## LaRuSiO5 [R-3m, rhombohedral]
r²SCAN results
remark: the magnetic order is undecided
net magnetic moment μ: 0.12 μ_B/atom

## Ni3Pt2Cu3 [R-3m, rhombohedral]
r²SCAN results
net magnetic moment μ: 0.32 μ_B/atom

## AgCu2PO4 [P-1]
r²SCAN+rVV10 results
net magnetic moment μ: 0.00 μ_B/atom

## Co5Ni [P-62m]
r²SCAN results
net magnetic moment μ: 1.58 μ_B/atom

## Li4Mn(PO4)P [P-421m, tetragonal]
HSE results
net magnetic moment μ: 0.00 μ_B/atom

## SrP3 [C2/m, monoclinic]
r²SCAN results
net magnetic moment μ: 0.00 μ_B/atom

## Ga2HfTaN5 [Pmn21, orthorhombic]
r²SCAN results
net magnetic moment μ: 0.00 μ_B/atom

## Cs2PbSn [C2/c, monoclinic]
r²SCAN+rVV10 results
net magnetic moment μ: 0.00 μ_B/atom